First-principles data

1. BAs in F-43m, Na in an interstitial site at the coherent twin boundary with (111) twin plane, rotational twin, defect charge q = +1: r2SCAN Bader charge of Na (on the lowest site in the fault) 0.78 e, distance from Na to its nearest atom (on the lowest site in the fault) 2.273 Å, Bader charge of Na (far from the fault) 0.76 e, distance from Na to its nearest atom (far from the fault) 2.192 Å
2. TiSi2 in Fddd, C substituting for Si, a shortest, b intermediate, c longest: RPBE + defect scattering theory (remark: not checked against measurements; another form has nearly the same energy) residual resistivity in the dilute limit (averaged over directions) 7.66 μΩ cm per at.%
3. tantalum-doped In2O3 (Ia-3) containing 9.5×10²⁰ cm⁻³ of substitutional Ta_In (3.12% of that sublattice), ordered array of neutral impurities, 6 nearest-neighbor O, pure host's r2SCAN lattice, local symmetry 2, spin-orbit coupling neglected: HSE06 on r²SCAN geometries (remark: not checked against measurements; another form is close in energy, and other methods may prefer it) dopant scattering potential for electrons (rms matrix element times cell volume, between states 0.62 Å⁻¹ apart and 1.21 eV from the band edge) 29 eV Å³
4. α-quartz SiO2 in P3_221, B substituting for Si neighboring Ge substituting for Si, charge +1, spin 1, about C1 symmetry, nucleus: O with 1 B at 1.43 Å and 1 Ge at 1.79 Å, 2.49 Å from the atom with the most spin: PBEsol on HSE06 geometries (remark: HSE06, which gave the structure, may spread the hole too far) isotropic ¹⁷O hyperfine coupling a -17.1 MHz, axial ¹⁷O hyperfine coupling b (A∥ = a + 2b) -27.2 MHz, quadrupole coupling eQVzz/h of ¹⁷O 6.11 MHz, net spin on the atom (in its Voronoi cell) 0.380 electrons